Simulation summary

At the r2SCAN level, Y2Ni2In (Cmmm) shows a percentage lattice strain Δa/a at 1% volume dilatation of 0.27, a percent change in lattice parameter b per 1% change in volume of 0.32 and a relative change in cell parameter c (%) for a relative volume change of 1% of 0.41.

According to r2SCAN, N1 O3 P1 Sr2 (Pnma) has a percentage lattice strain Δa/a at 1% volume dilatation of 0.30, a percent change in lattice parameter b per 1% change in volume of 0.39 and a relative change in cell parameter c (%) for a relative volume change of 1% of 0.31.

At the r2SCAN level, columbite-type MgNb2O6 shows a percentage lattice strain Δa/a at 1% volume dilatation of 0.29, a percent change in lattice parameter b per 1% change in volume of 0.43 and a relative change in cell parameter c (%) for a relative volume change of 1% of 0.28.

At the r2SCAN level, monoclinic double perovskite Sr2CaMoO6 shows a percentage lattice strain Δa/a at 1% volume dilatation of 0.30, a percent change in lattice parameter b per 1% change in volume of 0.36 and a relative change in cell parameter c (%) for a relative volume change of 1% of 0.31.

According to r2SCAN, α-ZnP2O6 (C2/c) has a percentage lattice strain Δa/a at 1% volume dilatation of 0.36, a percent change in lattice parameter b per 1% change in volume of 0.46 and a relative change in cell parameter c (%) for a relative volume change of 1% of 0.19.

According to r²SCAN+rVV10, Br1 I1 Pb1 (Pnma) has a percentage lattice strain Δa/a at 1% volume dilatation of 0.39, a percent change in lattice parameter b per 1% change in volume of 0.13 and a relative change in cell parameter c (%) for a relative volume change of 1% of 0.48.

At the r2SCAN level, Bi2 O5 Sr2 (Pnma) shows a percentage lattice strain Δa/a at 1% volume dilatation of 0.59, a percent change in lattice parameter b per 1% change in volume of 0.12 and a relative change in cell parameter c (%) for a relative volume change of 1% of 0.29.

At the r2SCAN level, La2 S5 Sn1 (Pbam) shows a percentage lattice strain Δa/a at 1% volume dilatation of 0.49, a percent change in lattice parameter b per 1% change in volume of 0.33 and a relative change in cell parameter c (%) for a relative volume change of 1% of 0.18.

According to r2SCAN, TiW3 (Immm) has a percentage lattice strain Δa/a at 1% volume dilatation of 0.30, a percent change in lattice parameter b per 1% change in volume of 0.31 and a relative change in cell parameter c (%) for a relative volume change of 1% of 0.39.

At the r2SCAN level, post-perovskite MgGeO3 (Cmcm) shows a percentage lattice strain Δa/a at 1% volume dilatation of 0.29, a percent change in lattice parameter b per 1% change in volume of 0.39 and a relative change in cell parameter c (%) for a relative volume change of 1% of 0.32.

According to r²SCAN+rVV10, Ge1 Sb2 Se4 (R3m) has a percentage lattice strain Δa/a at 1% volume dilatation of 0.13 and a relative change in cell parameter c (%) for a relative volume change of 1% of 0.73.

According to r2SCAN, Cu1 Eu1 Sb1 (P63/mmc) has a percentage lattice strain Δa/a at 1% volume dilatation of 0.19 and a relative change in cell parameter c (%) for a relative volume change of 1% of 0.62.

According to r2SCAN, LaMgCu2 (P63/mmc) has a percentage lattice strain Δa/a at 1% volume dilatation of 0.20 and a relative change in cell parameter c (%) for a relative volume change of 1% of 0.59.

At the r2SCAN level, Ca1 O6 Pt1 Sr2 (P21/c) shows a percentage lattice strain Δa/a at 1% volume dilatation of 0.30, a percent change in lattice parameter b per 1% change in volume of 0.38 and a relative change in cell parameter c (%) for a relative volume change of 1% of 0.30.

At the r2SCAN level, zincite (ZnO) shows a percentage lattice strain Δa/a at 1% volume dilatation of 0.33 and a relative change in cell parameter c (%) for a relative volume change of 1% of 0.34.

At the r²SCAN+U level, hexagonal FeInO3 (P63/mmc) shows a percentage lattice strain Δa/a at 1% volume dilatation of 0.30 and a relative change in cell parameter c (%) for a relative volume change of 1% of 0.39.

At the r²SCAN+U level, Ba1 O11 V6 (Cmcm) shows a percentage lattice strain Δa/a at 1% volume dilatation of 0.28, a percent change in lattice parameter b per 1% change in volume of 0.29 and a relative change in cell parameter c (%) for a relative volume change of 1% of 0.44.

At the r2SCAN level, Ba1 Mn1 Pr2 S5 (I4/mcm) shows a percentage lattice strain Δa/a at 1% volume dilatation of 0.33 and a relative change in cell parameter c (%) for a relative volume change of 1% of 0.34.

According to r2SCAN, O5 Ta2 (C2) has a percentage lattice strain Δa/a at 1% volume dilatation of 0.68, a percent change in lattice parameter b per 1% change in volume of 0.50 and a relative change in cell parameter c (%) for a relative volume change of 1% of 0.20.

At the r2SCAN level, Ru3 W1 (P-6m2) shows a percentage lattice strain Δa/a at 1% volume dilatation of 0.35 and a relative change in cell parameter c (%) for a relative volume change of 1% of 0.30.

According to r2SCAN, Al1 As1 S1 Zn1 (R3m) has a percentage lattice strain Δa/a at 1% volume dilatation of 0.34 and a relative change in cell parameter c (%) for a relative volume change of 1% of 0.32.

According to r2SCAN, Ge3 O8 Si1 (P3221) has a percentage lattice strain Δa/a at 1% volume dilatation of 0.41 and a relative change in cell parameter c (%) for a relative volume change of 1% of 0.19.

According to r²SCAN+rVV10, Ba2As (I4/mmm) has a percentage lattice strain Δa/a at 1% volume dilatation of 0.44 and a relative change in cell parameter c (%) for a relative volume change of 1% of 0.13.

According to r2SCAN, 2H-Ag has a percentage lattice strain Δa/a at 1% volume dilatation of 0.34 and a relative change in cell parameter c (%) for a relative volume change of 1% of 0.32.

According to r2SCAN, Sb4 Ta5 (I4/m) has a percentage lattice strain Δa/a at 1% volume dilatation of 0.30 and a relative change in cell parameter c (%) for a relative volume change of 1% of 0.40.

According to r2SCAN, Ni1 S6 Ti3 (R-3) has a percentage lattice strain Δa/a at 1% volume dilatation of 0.29 and a relative change in cell parameter c (%) for a relative volume change of 1% of 0.43.

At the r2SCAN level, BaAl4O7 (Pnma) shows a percentage lattice strain Δa/a at 1% volume dilatation of 0.20, a percent change in lattice parameter b per 1% change in volume of 0.43 and a relative change in cell parameter c (%) for a relative volume change of 1% of 0.37.

At the r2SCAN level, B2 Ta3 (P4/mbm) shows a percentage lattice strain Δa/a at 1% volume dilatation of 0.32 and a relative change in cell parameter c (%) for a relative volume change of 1% of 0.36.

According to r²SCAN+rVV10, BaSr2Sb2 (P-3m1) has a percentage lattice strain Δa/a at 1% volume dilatation of 0.01 and a relative change in cell parameter c (%) for a relative volume change of 1% of 0.98.

At the r2SCAN level, Ag4TeO5 (I4/m) shows a percentage lattice strain Δa/a at 1% volume dilatation of 0.47 and a relative change in cell parameter c (%) for a relative volume change of 1% of 0.07.

At the r2SCAN level, La3Ni2B2N3 (I4/mmm) shows a percentage lattice strain Δa/a at 1% volume dilatation of 0.35 and a relative change in cell parameter c (%) for a relative volume change of 1% of 0.30.

According to r2SCAN, Sc5 Se4 Te1 (Immm) has a percentage lattice strain Δa/a at 1% volume dilatation of 0.33, a percent change in lattice parameter b per 1% change in volume of 0.35 and a relative change in cell parameter c (%) for a relative volume change of 1% of 0.32.